Computed values

- tetragonal Cr<sub>3</sub>GaN (P-4m2), wavelength: 633, thickness: 10: r²SCAN b* component in CIE L*a*b* color space 1, CIELAB chroma 4, flat-surface absorptance averaged over the solar spectrum 50 %, visible light transmittance of a film 10 nm thick 29 %, hyperbolic bandwidth 0.00 eV, reflectivity difference ΔR between polarisations at λ = 633 nm 1 points
- monoclinic BaMnSe<sub>3</sub> (C2/c): r²SCAN+DMFT at 600 K, paramagnetic maximum instantaneous local moment along a single axis (DMFT) 3.52 μ_B, largest long-lived local moment of the paramagnet along a single axis from dynamical mean-field theory 3.30 μ_B